Simulation summary

When monoclinic TlWCl₆ (space group Cm) is calculated with DFT-r2SCAN, the largest site-resolved magnetic moment is 0.57 μB and the saturation magnetic polarisation J_s is 0.00 T.